Crystal; Space group; Case; Functional; Remark; Ionization energy [eV]; measured
Al5P2As3; R3m; (11-20) surface, 4.0 Å film; vdW-DF2; -; 5.82; -
CdAs; Pbca, orthorhombic; (001) surface, thickness t = 12.3 Å; r²SCAN; -; 4.68; -
4H-tin(IV) sulfide; -; 2D sheet, 3 monolayers; r2SCAN+rVV10; -; 6.98; SnS2 (P-3m1): ionisation energy = 6.44 eV (single crystal, 300 K, slight surface contamination, possible band bending, XPS)
yttrium tantalate (YTaO4); I-4m2, tetragonal; (100) surface, thickness t = 8.0 Å; GGA-PBE; -; 6.57; -
TiSnO4; I-4m2, tetragonal; (100) surface, thickness t = 7.8 Å; HSE; -; 8.21; -
zinc metasilicate (ZnSiO3); C2/m, monoclinic; (100) surface, thickness t = 11.8 Å; GGA-PBE; -; 6.32; -
AsPTe3; C2/m, monoclinic; 2D sheet, 3 monolayers; r²SCAN; -; 4.57; -
alpha-quartz germanium oxide; P3121, trigonal; (0001) surface, thickness t = 7.7 Å; DFT-LDA; -; 8.35; -
anticotunnite disodium sulfide; -; (001) surface, thickness t = 4.2 Å; HSE06@PBE; -; 3.79; -
GaAlAsSb; P3m1; (11-20) surface, 8.4 Å film; GGA-PBEsol; -; 5.08; -
CuBiOTe; P4/nmm, tetragonal; (100) surface, thickness t = 4.0 Å; r²SCAN; -; 3.72; -
SrBiSbO6; P312, trigonal; (11-20) surface, thickness t = 8.2 Å; HSE06@PBE; -; 8.24; -
ordered Hf0.5Ti0.5Se2; P21/m, monoclinic; (010) surface, thickness t = 7.7 Å; r²SCAN; -; 6.25; -
wurtzite ZnS; P63mc; (11-20) surface, 7.7 Å film; GGA-PBEsol; -; 6.26; ZnS (phase not stated): ionisation energy = 7.5 eV (photothreshold)
WSTe; R3m, rhombohedral; 2D sheet, 1-layer-thick film; vdW-DF; doubtful; 4.43; -
boron arsenide (BAs); P3m1, trigonal; 2D sheet, 4 monolayers; DFT-LDA; doubtful; 4.91; -
chalcopyrite cadmium germanium arsenide; I-42d, tetragonal; (110) surface, thickness t = 12.6 Å; PW91; -; 4.94; -
Pb3S2Se; Immm; (010) surface, 9.0 Å film; r2SCAN+rVV10; -; 4.59; -
trigonal potassium fluorogermanate; -; (10-10) surface, thickness t = 4.9 Å; RPBE; -; 6.67; -
InSe; R3m; sheet, 1 layer; optB86b-vdW; -; 6.15; -
galena (PbS); Fm-3m; (001) surface, 11.8 Å film; GGA-PBEsol; -; 4.44; PbS (Fm-3m): ionisation energy = 5 eV (photoemission threshold)
FePTe3; -; 2D sheet; GGA-PBE; -; 4.72; -
r-boron nitride; -; 2D sheet, 1-layer-thick film; DFT-LDA; -; 6.08; -
ordered Mg0.5Zn0.5O; R3m, rhombohedral; (11-20) surface, thickness t = 4.9 Å; GGA-PBE; -; 5.48; -
ordered Ge0.5Si0.5O2; P21/c, monoclinic; (010) surface, thickness t = 8.6 Å; HSE06@PBE; -; 9.84; -
Ga6Te3SeS2; -; 2D sheet; PW91; doubtful; 5.26; -
BaBiO2Br; I4mm, tetragonal; (100) surface, thickness t = 8.1 Å; GGA-PBE; -; 4.84; -
AgAuS; Cmcm, orthorhombic; (100) surface, thickness t = 8.9 Å; WC; -; 5.39; -
rhombohedral lanthanum oxyfluoride; -; (0001) surface, thickness t = 6.7 Å; PBEsol+D3(BJ); -; 5.61; -
thallium bismuth sulfide (TlBiS2); R-3m, rhombohedral; (11-20) surface, thickness t = 8.2 Å; GGA-PBE; -; 4.67; -
SnGeS4; P2/m; sheet, 2 layers; DFT-LDA; -; 6.63; -
BiSbTe3; R3m; sheet, 2 layers; PBE+D3(BJ); doubtful; 4.88; -